Simulation summary

Formula & Space group & Functional & Result \\
\hline
Ag3 Au1 C4 N4 S4 & P1 & PET-OMAD-S (machine-learned potential) & volume 18 Å³/atom \\
Ga1 In5 P6 & P3m1 & r²SCAN & hole mass (harmonic mean over directions) 0.212 m_e \\